Simulation summary

r2SCAN meta-GGA run on MgAl6SiC4O4 (P3m1) finished: volume = 11.1 Å³/atom
r²SCAN+rVV10 run on GdSeBr (Pmmn) finished: net magnetic moment = 0.00 μB/atom
PBEsol with the dimer method run on thallium ejected from its lattice site in GaAs under an applied strain of +1% finished: barrier against return = 0.105 eV
DD-r²SCANH with spin-orbit coupling run on Rb3WO4F (I4/mcm) finished: calculated band gap = 9.05 eV
r²SCAN+rVV10 run on Pt2AuBi6 (Cm) finished: formation energy = -0.13 eV/atom
r²SCAN+rVV10 run on Tl3AlF6 (I4/m), (101) surface, another cut (remark: perhaps lowered by a distortion) finished: surface energy = 0.54 J/m2
r2SCAN meta-GGA run on CsAuF6 (F-43m) finished: density = 3.89 g/cm³, energy above competing phases = 31 meV/atom, cohesive energy = 2.82 eV/atom
r²SCAN+rVV10 run on SrZrO3 (strontium zirconium trioxide) (Pnma), (101) facet finished: surface energy = 0.89 J/m2
VASP (PBEsol) run on silicon-doped AlSb with a dopant concentration of 10^18.5 cm⁻³, grown at 400 °C and anion share 0.67 finished: log10 of the holes per cm³ = 18.49, acceptor level = 0.0286 eV, supersaturation = 0.137 eV
r2SCAN meta-GGA run on Ca2Pd2Cd (Immm), hydrogen interstitial finished: binding energy of one added H atom = 0.26 eV, volume that one added H atom takes up = 6.9 Å³, change of the cell's net moment with one H atom added = 0.00 μB
HSE (33% exact exchange) defect energies in mass action run on beryllium-doped GaAs with a dopant concentration of 10^18.3 cm⁻³, grown at 600 °C and anion share 0.5 finished: log10 of the holes per cm³ = 18.30, supersaturation = -0.438 eV
Quantum ESPRESSO (ultrasoft) run on Os/Co2/Ag1 (ε = +0.5%) finished: work function = 4.56 eV
r²SCAN+rVV10 run on CuAlSeS (Pmc2_1), (010) facet finished: semilocal ionisation energy = 5.06 eV, semilocal electron affinity = 3.22 eV
r²SCAN+D4 run on ZnTeO3 (zinc tellurite) (R-3) finished: formation energy = -1.32 eV/atom; vs measured: ZnTeO3 (amorphous): formation enthalpy -689.6 kJ/mol, or -1.429 eV/atom
r²SCAN+D4 run on rhombohedral YOF (R-3m), (0001) surface finished: ionization energy = 6.74 eV
r2SCAN meta-GGA run on Si8P5S2 (C2/m) finished: volume = 27.9 Å³/atom
r²SCAN+rVV10 run on CsNa3U4Mo2O20 (P-1) finished: formation energy = -2.82 eV/atom
Our DFT code (PBEsol) run on Si: silicon with 1 B, 1 P and 1 H added, and 1 Si removed, in charge state +1, structure 20c8e2 finished: energy from the start = -0.71 eV
VASP (PBEsol) run on tantalum-doped WS2 with a dopant concentration of 10^18.4 cm⁻³, grown at 650 °C and anion share 0.3 finished: log10 of the holes per cm³ = 17.86, supersaturation = -0.998 eV
r2SCAN meta-GGA run on Lu2Co2Ga10H (I4mm), no spin finished: formation energy = -0.34 eV/atom
r2SCAN meta-GGA run on Na3BaLaO4 (Pm) finished: volume = 17.1 Å³/atom
r2SCAN meta-GGA run on La3ScO6 (Ia-3) finished: density = 5.58 g/cm³, energy above competing phases = 118 meV/atom, cohesive energy = 6.92 eV/atom
r²SCAN+rVV10 run on CrGa4 (Im-3m) finished: density = 6.32 g/cm³, energy above competing phases = -50 meV/atom, cohesive energy = 3.28 eV/atom, states at Fermi level = 0.08 per eV per atom
r²SCAN+rVV10 run on LiMgI3 (C2/m) finished: density = 4.33 g/cm³, cohesive energy = 2.80 eV/atom